DFT results

formula & system & theory & remark & migration energy for exchange with a neighbouring Ta vacancy [eV] \\
\hline
amorphous Ta4N5 with one Ta atom replaced by Bi & mean over sites & RPBE on r2SCAN geometries & not checked against measurements; a learned potential made the glass; only 2 sites gave a value; sites were chosen for an easy hop of the host's atom & 1.19 \\